Within ωB97M-V/SMD//B3LYP-D4, the fourth intermediate in the aqueous cleavage of the Si-N bond of Si(NH2)F2-NHSiH3 (a cluster model of silicon nitride) by HF with H3O⁺ (3 further explicit waters, etchant at 1 mol/L, its parts already together, associative path; at this point: adduct) is found to have a Si-N Wiberg bond order (bond to the leaving group) of 0.46, an intrinsic atomic orbital charge on the central Si of 1.92 e, an intrinsic atomic orbital charge on the leaving N of -0.93 e and a Si-O Wiberg bond order (new bond) of 0.55.
Within r²SCAN+rVV10, a short-circuited TiN(111)/Hf₀.₅Zr₀.₅O₂(001)/TiN(111) capacitor with a polar Pca2_1 film and Ti-terminated electrodes (8 cation planes thick, ordered alloy, rock-salt TiN strained to fit the film, abrupt single-domain model, polarization counted from cubic fluorite, with 1/2 O added for each outermost cation at its top interface, polarized toward the top interface, planes counted from the interface that the polarization points away from) (remark: not checked against measurements) is found to have an out-of-plane polar cation-anion offset in cation plane 8 of 0.06 Å.
ferroelectric orthorhombic (Pca2_1) HfO₂ with 3.12% uncompensated oxygen vacancies (per O site) ((001) thin film biaxially strained by 0%, Hf₃₂O₆₂ simulation cell) was studied in r²SCAN+rVV10, where its effective coordination number of Hf equals 6.6, its mean bond length of Hf equals 2.129 Å, its effective coordination number of O equals 3.4 and its mean bond length of O equals 2.127 Å.
Within DFT (PBEsol), tetragonal P42/nmc ZrO₂ with La substituting 6.25% of the cation sites and charge-compensating vacancies on 1.56% of the O sites (coherent with the (001) plane of the polar phase at 0% biaxial strain, in its own most stable orientation, one SQS supercell (Zr₃₀La₂O₆₃)) (remark: not checked against measurements) is found to have a shortest edge of the pseudocubic cell of 5.076 Å, a middle edge of the pseudocubic cell of 5.103 Å and a longest edge of the pseudocubic cell of 5.284 Å.
the Sc–Tc pair (neutral atoms, isolated) (lowest unrestricted SCF solution located) was studied in scalar-relativistic CCSD(T) (remark: unlike r2SCAN's), where its net number of unpaired spins (0.4 Å apart) equals 2 and its net number of unpaired spins (1.6 Å apart) equals 0.00.
gaseous ZnCl(OEt) (name: chloro(ethoxo)zinc) was studied in ωB97M-V//ωB97X-D3(BJ), where its change in the cation's energy on relaxing from the neutral's geometry equals -0.29 eV.
antipolar orthorhombic (Pbca) Hf0.5Zr0.5O2 with Sc on 6.25% of the cation sites and compensating vacancies on 1.56% of the O sites (clamped to the polar phase's (111) plane at +2% biaxial strain, in its own lowest orientation, one quasi-random Hf15Zr15Sc2O63 cell) was studied in r²SCAN+rVV10 (remark: not checked against measurements), where its shortest edge of the pseudocubic cell equals 5.062 Å, its middle edge of the pseudocubic cell equals 5.122 Å and its longest edge of the pseudocubic cell equals 5.269 Å.
perovskite (SrTiO₃)_4 containing 1 substitutional Zr at Ti positions (P4 phase, (001) film, biaxial strain of -3%) was studied in DFT (LDA) (remark: not checked against measurements; for one orientation of the dopants), where its strain energy relative to the stress-free cell equals 66.9 meV per formula unit and its mean in-plane stress (positive if tensile) equals -8.0 GPa.
V_O near the interface of orthorhombic Hf₀.₅Zr₀.₅O₂ with its (100) face on amorphous SiO₂ (depth 5.9 Å into o-Hf₀.₅Zr₀.₅O₂ measured from interface 1, 1 Hf + 2 Zr coordination) was studied in hybrid DFT (HSE06) (remark: one site in one model; shallow levels aren't counted), where its stable charge with the Fermi level at the VBM of orthorhombic Hf0.5Zr0.5O2 equals 2 e and its stable charge with the Fermi level at the CBM of orthorhombic Hf0.5Zr0.5O2 equals -2 e.
Within a collision-limit estimate on r²SCAN-D4//PBE0-D3(BJ), the gas-phase reaction BH2Me → BHMe + H (remark: not checked against measurements) is found to have a log10 of an upper bound on the high-pressure rate constant in s⁻¹ (200 °C) of -29.1, a log10 of an upper bound on the high-pressure rate constant in s⁻¹ (300 °C) of -21.1 and a log10 of an upper bound on the high-pressure rate constant in s⁻¹ (400 °C) of -15.4.
B on the Si site at the coincidence interface between tetragonal WSi₂(110) and N-terminated TiN(111) (solute coverage 1 atom per 0.71 nm², 4:9 coincidence cell, 0.2° rotation, TiN strained 1.2% and 0.4%) was studied in DFT (PBEsol) (remark: not checked against measurements; an idealized interface, with no sites tried inside the TiN), where its segregation energy from a substitutional site in bulk WSi2 (negative if bound) (most stable site) equals -1.32 eV.
The reaction Hf(MeCp)2Me(OMe) → Hf(MeCp)2(OMe)* + Me* (Hf(MeCp)2Me(OMe) = methoxo(methyl)bis(methylcyclopentadienyl)hafnium) at a full inhibitor layer of acetic acid (bound by AcOH → C2H3O2* + ½ H2; 7.6 per nm²), less one molecule per cell, on bare Ru(0001) surface (1.57 nm² supercell, gas pressure 10 Pa) was studied in transition-state theory on optB88-vdW//r²SCAN+rVV10 (remark: not checked against measurements; a surface atom is drawn up, over an unknown barrier; from a constrained structure, not a true saddle; the final products' energy is unknown; the inhibitors move aside, over an unknown barrier; with estimated vibrations), where its log10 of the net rate per site in s⁻¹, ignoring competing reactions (150 °C) equals -46.2, its log10 of the net rate per site in s⁻¹, ignoring competing reactions (250 °C) equals -38.2 and its log10 of the net rate per site in s⁻¹, ignoring competing reactions (350 °C) equals -32.8.
Within PBEsol on r²SCAN geometries, the model's only Hf atom bonded to six O and one W in the orthorhombic Hf0.5Zr0.5O2 in a stack of orthorhombic Hf₀.₅Zr₀.₅O₂ sandwiched between W(001) electrodes (remark: atoms' shifts narrowly missed their lab check; one small model of the interface; the shift's zero is unsure by a few tenths of an eV; the frozen core made Hf's shifts 21% too large in test molecules) is found to have an initial-state Hf 4f binding-energy shift (relative to the mean line 3 to 5.5 Å from the metal in the orthorhombic Hf0.5Zr0.5O2) of -0.04 eV.
Within r²SCAN+rVV10//rev-vdW-DF2, the reaction AlH(CH₃)₂Cl* + RhCl₂* → Al(CH₃)₂Cl* + RhHCl₂* on the Al/Rh-terminated RhAl(110) surface (remark: this method puts whole depositions too far uphill; a bond is so stretched that an adsorbate may be little more than its pieces) is found to have a reaction energy (each species adsorbed separately) of 0.35 eV.
a (111) superlattice of perovskite SrTiO3 and CaZrO3 (1 and 1 cation planes in turn, stress-free, space group Pc) was studied in r²SCAN+rVV10 (remark: not checked against measurements), where its mean bond length of Sr equals 2.649 Å, its shortest bond of Sr equals 2.472 Å, its effective coordination number of Sr equals 8.6, its largest displacement of Sr from its ideal site equals 0.13 Å, its mean bond length of Ca equals 2.500 Å and its shortest bond of Ca equals 2.376 Å.
Within ωB97M-V/C-PCM//B3LYP-D4, F⁻ attack on a Ge(OGeH₃)(OH)₂-OGeH₃ cluster representing GeO₂ with Ge–O bond rupture in aqueous medium (3 additional explicit water molecules, 1 M etchant, associative mechanism) (remark: this method missed its lab check; the change with temperature is unreliable) is found to have a log10 of the Eyring rate per bond in s⁻¹ (80 °C, 1 mol/L of etchant) of 2.0.